Calculated properties

CrF$_6$Nb (space group I4/mmm) | r2SCAN+U | maximum atomic magnetic moment μ$_{max}$: 3.11 μ_B | saturation magnetization: 0.00 T | energy by which FM order is favored over the best competing order: -25 meV per magnetic atom
Ni$_{11}$S$_{24}$ (space group P2/m), double counting: fixed, kelvin: 600 | PBEsol+DMFT at 600 K with a fixed double counting, paramagnetic | DMFT bandgap E$_g$ in the PM phase: 0.0 eV | DMFT quasiparticle mass enhancement m*/m$_b$: 1.90 | electronic specific heat coefficient γ per formula unit from dynamical mean-field theory: 120.2 mJ/(mol K²) | largest persistent on-site moment along one axis in the paramagnetic DMFT solution: 0.50 μ_B | largest instantaneous local magnetic moment along one axis from DMFT: 1.14 μ_B
Cr$_6$O$_{12}$W (space group R$\bar{3}$) | r²SCAN | average volume per atom: 11.3 Å³ per atom
Na4AlNH4 (space group Cmc21) | r2SCAN+rVV10 | calculated density: 1.74 g/cm3 | cohesive energy per atom: 2.75 eV atom⁻¹
Cu$_4$Mn$_3$Si (space group R$\bar{3}$m) | r²SCAN | average volume per atom: 12.6 Å³ per atom
O$_5$WZr (space group P$\bar{1}$) | r2SCAN+rVV10 | average volume per atom: 12.2 Å³ per atom
Ti2AsF (space group I4/mmm) | r2SCAN+rVV10 | calculated density: 5.70 g/cm3 | decomposition energy (negative if stable): 312 meV atom⁻¹ | cohesive energy per atom: 5.04 eV atom⁻¹ | Fermi-level density of states: 0.55 per eV per atom
GeNbO$_6$Sc (space group Pna2$_1$) | r²SCAN | average volume per atom: 12.6 Å³ per atom